DFT results

1. the reaction Ta(CH3CH(CH2)CH3)(CH3)3Cl* → Ta(CH3C(CH2)CH3)(CH3)3Cl* + H* on Al-terminated Al3Ta(110): r2SCAN+rVV10//rev-vdW-DF2 (remark: the same calculation in rev-vdW-DF2 missed its lab check; further bonds break past the saddle) forward barrier Ea,fwd, referenced to the adsorbed reactant 1.05 eV
2. hydroxylated α-Al2O3(0001) with 15.3 × 10¹⁴ bridging OH cm⁻², after replacing 5.1 × 10¹⁴ OH cm⁻² by Cl, surface unit cell of 1.37 nm²: r2SCAN+rVV10 (remark: a rebuilt layer, which a real surface needn't reach) vacuum level offset between the modified and unmodified surfaces (modified minus unmodified), referenced to the bulk-like region of the slab 2.63 eV
3. amorphous HfO2 with 6.7 OH per nm², reaction O-H* + Hf(MeCp)2Me(OMe) → O-Hf(MeCp)2Me* + MeOH (Hf(MeCp)2Me(OMe) = methoxo(methyl)bis(methylcyclopentadienyl)hafnium) at a full inhibitor layer of aniline (bound by aniline + OH* → C6H6N* + H2O; 4.2 per nm²), less one molecule per cell,, 1.19 nm² cell: rev-vdW-DF2//r2SCAN+rVV10 (remark: not checked against measurements; a surface atom is drawn up, over an unknown barrier; an unconfirmed saddle; one patch of a glass that a learned potential made) transition-state energy referenced to the reactants at infinite separation 1.34 eV, activation energy Ea referenced to the adsorbed state 2.07 eV, change in transition-state energy on inhibition, inhibited minus uninhibited, most favourable site on each surface 1.83 eV
4. Pt5MgP [P4/mmm], r2SCAN lattice parameters and atomic positions: r2SCAN + Boltzmann transport with a constant mean free path (remark: this method missed its lab check) ordinary Hall coefficient R0 at 295 K in a weak field parallel to a (negative for electron-like carriers) 5.61 ×10⁻¹⁰ m³/C, low-field ordinary Hall coefficient RH at 295 K for B ∥ c 1.59 ×10⁻¹⁰ m³/C, direction-averaged ordinary low-field Hall coefficient RH at 295 K (negative for electrons) 4.27 ×10⁻¹⁰ m³/C
5. B at the Σ9 (114)[1-10] symmetric tilt grain boundary in bcc W, interstitial, 1.17 solute atoms per nm²: PBEsol + Landauer transport (remark: the same calculation in r2SCAN missed its lab check on pure metals' clean boundaries; may not be converged) ΔγGB (specific resistance change from the clean GB) -0.010 fΩ m², areal resistance 1.21 fΩ m², mean electron reflection probability 53.6 %, specific Landauer conductance (per unit area) 0.4421 ×10¹⁵ S/m²
6. Al on Zr's site in amorphous Cu50Zr50, mean over sites: DFT (r2SCAN) (remark: not checked against measurements; a learned potential made the glass; only 1 site gave a value) formation energy of the substitutional atom, bulk Al and Zr references -0.51 eV
7. diffusion of the Al interstitial or interstitialcy along the Σ19 (331)[1-10] symmetric tilt grain boundary in diamond-cubic Si, net charge +1 e: DFT (r2SCAN) (remark: not checked against measurements; no finite-size charge correction; not relaxed in its magnetic state) lowest activation energy for migration along the boundary minus that in the bulk -0.59 eV
8. the gas-phase dissociative electron attachment e⁻ + YI2 → YI + I⁻: B2GP-PLYP-D3(BJ)//ωB97X-D3(BJ) (remark: not checked against measurements) thermodynamic energy threshold E_thr at 0 K 0.80 eV
9. a-InGaZnO (In:Ga:Zn = 1:4:1), O atom (bonded to 1 In and 2 Ga; to 1 In and 3 Ga without the defect; 3.29 Å from the defect) at interstitial H (charge +1; as a hydroxyl; nearest metals Ga at 2.4 Å, Ga at 2.5 Å, Ga at 2.6 Å, Ga at 2.6 Å and In at 2.7 Å): DFT (r2SCAN) (remark: not checked against measurements; a learned potential made the glass; without the cell's charged background, about 0.2 eV higher per unit of positive charge; with the core hole its sign may differ) initial-state O 1s core-level binding energy shift relative to the O average in the defect-free film 0.57 eV, initial-state contribution to the O 1s binding energy shift, referenced to the same atom with no defect present 0.07 eV
10. ZrO2 in the monoclinic P21/c structure, Sc content 6.25% of cation sites, oxygen-vacancy content 1.56% compensating and 1.56% uncompensated, per oxygen site, no applied stress, one SQS realization with cell contents Zr30Sc2O62: hybrid DFT (HSE06) (remark: not checked against measurements) shortest cell edge in the pseudocubic setting 5.153 Å, pseudocubic lattice parameter bpc, with apc ≤ bpc ≤ cpc 5.188 Å, pseudocubic long-axis length 5.316 Å
11. amorphous InGaZnO4, In atom (bonded to 5 O; 3.41 Å from the defect) at an O vacancy (charge 0; the missing O was bonded to 1 Ga and 3 Zn; nearest metals Zn at 1.7 Å, Zn at 1.8 Å, Ga at 1.8 Å, Zn at 2.6 Å and In at 3.4 Å): DFT (r2SCAN) (remark: such values missed their lab check, which had only other elements; a learned potential made the glass) ¹¹⁵In nuclear quadrupole coupling constant (C_Q) -104 MHz, EFG asymmetry parameter η 0.82
12. clean NiSi(010) slab (Miller indices referred to the Pnma cell with b shortest), F atom (bonded to Si of the surface; one of 3 alike) of reacted SF6 (split into F3S (on Ni) and 3 × F (on Si)), θ = 0.89 nm⁻²: RPBE ΔSCF on r2SCAN+rVV10 geometries (remark: its lab check passed, but had no case like this; the thin slab distorts; the surface is metastable, as it has a lower form; other products may be lower) F 1s BE (vs. EF, one-point calibration to experiment) 684.98 eV
13. gas-phase dissociative ionization e⁻ + CH3CHFCH3 → iPr⁺ + F + 2 e⁻, parent molecule: 2-fluoropropane: PBE0-D3(BJ)//ωB97X-D3(BJ) thermodynamic energy threshold E_thr at 0 K 12.11 eV
14. gas-phase dissociative electron attachment e⁻ + SiBr(NMe2) → SiBr + NMe2⁻: PBE0-D3(BJ)//ωB97X-D3(BJ) (remark: not checked against measurements) thermodynamic energy threshold E_thr at 0 K 3.45 eV
15. HfAu3 [Pmmn], r2SCAN structure, axes a < c < b: LAK G/A (ballistic) across (001) 0.373 ×10¹⁵ S/m², G/A (ballistic) across (100) 0.496 ×10¹⁵ S/m², G/A (ballistic) across (010) 0.696 ×10¹⁵ S/m², G/A (ballistic) across (110) 0.557 ×10¹⁵ S/m², G/A (ballistic) across (101) 0.466 ×10¹⁵ S/m², G/A (ballistic) across (011) 0.548 ×10¹⁵ S/m²
16. hcp Ru asymmetric 70° GB (10 -6 -4 1)/(8 -6 -2 -9) with interstitial O, number 41 of 137 candidate sites, most stable first, ranked by a machine-learned force field, solute areal density 0.99 nm⁻²: DFT (r2SCAN) (remark: not checked against measurements; it moved off that site as it relaxed) energy of segregation from the most favorable bulk Ru site (negative for exothermic segregation) -1.70 eV
17. phosphorus-doped SiGe (F-43m) with a dopant concentration of 8.7×10²⁰ atoms/cm³ (3.7% of the silicon replaced), non-SOC calculation, ordered alloy host at its undoped r2SCAN lattice constants, periodic neutral impurity array: LAK on r2SCAN geometries (remark: the same calculation in HSE06 missed its lab check) rigid-band electron optical effective mass of the undoped host at equal carrier density 0.385 m_0, unscreened plasmon energy of the undoped host at matched electron density in the rigid-band approximation (RBA) 1.76 eV
18. amorphous Si3N4 surface with 4.3 NH2 nm⁻² and 4.3 NH nm⁻², (2,4-dimethylpentadienyl)(ethylcyclopentadienyl)ruthenium adsorbed on a full inhibitor layer of butanal (bound by butanal → C4H8O*; 0.9 per nm²), 1.16 nm² surface unit cell: HSE06-D3(BJ)//r2SCAN+rVV10 (remark: not checked against measurements; crowded by its periodic images; one patch of a glass that a learned potential made; the slab has a lower form) molecular adsorption energy (negative if bound) -1.17 eV
19. Σ19 (116)[1-10] symmetric tilt grain boundary in bcc Mo: DFT (r2SCAN) (remark: this method missed its lab check) GBE 2.155 J/m², excess volume divided by interface area, δV 0.30 Å
20. amorphous SiO2 film surface with an areal OH density of 4.1/nm², reaction [C2H2N3]* + Ru(tmm)(CO)3 → [C2H2N3]Ru(tmm)(CO)2* + CO (Ru(tmm)(CO)3 = tricarbonyl(trimethylenemethane)ruthenium) at a full inhibitor layer of 1,2,4-triazole (bound by triazole + OH* → C2H2N3* + H2O; 3.4 per nm²), supercell area 1.45 nm², p_gas = 10 Pa: transition-state theory on optB88-vdW//r2SCAN+rVV10 (remark: not checked against measurements; one patch of a glass that a learned potential made; the slab has a lower form; with estimated vibrations) log10 k_des (k_des in s⁻¹) for the gaseous product at 250 °C 12.9
21. CoAl(110), Al/Co-terminated: CN* → C* + N*: harmonic transition-state theory on optB88-vdW//rev-vdW-DF2 (remark: the same calculation in rev-vdW-DF2 missed its lab check on barriers) log10 of the forward rate constant in s⁻¹ at 200 °C -7.8, log10 of the forward rate constant in s⁻¹ at 300 °C -4.3, log10 of the forward rate constant in s⁻¹ at 400 °C -1.8, log10(k_rev/s⁻¹) at 300 °C, per site at unit coverages -2.8
22. perovskite SrTiO3 with 1 Si for Ti in 8 formula units, stress-free, space group R-3, pseudocubic axes a ≤ b ≤ c, single domain at 0 K and fixed strain: r2SCAN+rVV10 with PBEsol's Born charges and ε∞ (remark: this method missed its lab check; functionals disagree over twofold along one direction; omits the quantum motion that keeps real SrTiO3 non-polar) lowest principal value of the static dielectric constant κ 331, median eigenvalue of the static permittivity tensor εs 331, highest principal value of the static permittivity tensor 350
23. gaseous NbH5⁻, doublet, anion of: niobium pentahydride: ωB97X-D3(BJ) minimum Nb–H distance between central atom and ligand 1.768 Å, longest Nb–H distance from the central atom to a ligand 1.842 Å, smallest H–Nb–H bond angle 67 degrees, largest ∠H–Nb–H 134 degrees
24. gas-phase reaction Bi(iPr)Cl2 → BiCl2 + iPr: r2SCAN-D4//PBE0-D3(BJ) (remark: not checked against measurements) BDE at 298 K 169.2 kJ mol⁻¹
25. sulfur at the coincidence-lattice interface of copper (111) with the (0001) face of β-phase Si3N4, Γ = 1/0.50 atoms/nm², 9:1 interface supercell, twisted by 0°, Si3N4 lattice strained -0.3% and -0.3%: RPBE (remark: the same calculation in r2SCAN missed its lab check; an idealized interface, with no sites tried inside the Si3N4; the conductor would break within itself first; the fracture surfaces are metastable) Rice-Wang embrittlement energy per solute atom, signed negative for embrittlers and positive for cohesion enhancers, solute ending up on the Cu fracture surface -1.36 eV
26. zinc blende Al0.67Sc0.33N with In on 12.5% of the cation sites, stress-free, one quasi-random Al26Sc16In6N48 cell: r2SCAN+rVV10 Al effective coordination number 4.0, average bond length lav of Al 1.916 Å, Sc effective coordination number 4.0, average bond length lav of Sc 2.078 Å, In effective coordination number 4.0, average bond length lav of In 2.138 Å
27. a-InGaZnO (In:Ga:Zn = 1:1:4), O atom (bonded to 1 In and 3 Zn; 3.02 Å from the defect) at an O vacancy holding one H (charge +1; as H on metal; the missing O was bonded to 4 Zn; nearest metals Zn at 2.1 Å, Zn at 2.3 Å, Zn at 2.4 Å, Zn at 2.6 Å and Zn at 3.3 Å): HSE06 on r2SCAN geometries (remark: such values missed their lab check; a learned potential made the glass; includes a lasting rearrangement of the glass) NQCC C_Q for ¹⁷O 2.31 MHz
28. AlIr [Pm-3m], silicon on an aluminum site at an antiphase domain boundary lying on (110), displacement vector 1/2[1-11], after lateral displacement from the ideal structure: RPBE on r2SCAN geometries (remark: not checked against measurements; the reference site may not be converged) segregation energy at the site closest to the fault plane (negative = bound) -0.871 eV
29. gas-phase MoO2Br2···SiF(OSiH3)3 prereaction complex leading to MoO(OSi(OSiH3)3)Br2F, singlet; second reactant: a molecular model of a fluoride; surface modeled: silica: r2SCAN-D4//ωB97X-D3(BJ) (remark: not checked against measurements) ΔH_298 with respect to the isolated reactants -22.2 kJ mol⁻¹
30. a free-standing (100) film of 8 cation layers cut from anatase (I41/amd) TiO2, 2×1 cell, with 7 HF taken up on each face per 72 Å² cell: r2SCAN+rVV10 (remark: not checked against measurements) surface energy γ (mean of both faces, relative to the crystal and free HF at 0 K) -0.93 J/m², E_ads per HF on the clean slab (negative if exothermic) -1.218 eV
31. aqueous oxidation of the Si-H bond of Si(OSiH3)2(SiH3)-H (a cluster model of silicon's native oxide) by peracetic acid, multistep oxidation in 1 M etchant with 3 extra explicit solvent waters: B3LYP-D4/C-PCM (remark: this method missed its lab check) Gibbs free energy at 25 °C of the upper point relative to the lower point (points taken from the ωB97M-V barrier) 88.2 kJ mol⁻¹
32. gas-phase reaction of W(CO)5 with CH4 giving the oxidative-addition product WH(CH3)(CO)5: ωB97X-D3(BJ) q_Hirshfeld(W) in the product 0.07 e